DFT results

Q: What does HSE06 give for Cs2GaI6Ti in Immm, no. 71?
A: The calculated band-gap energy is 1.99 eV.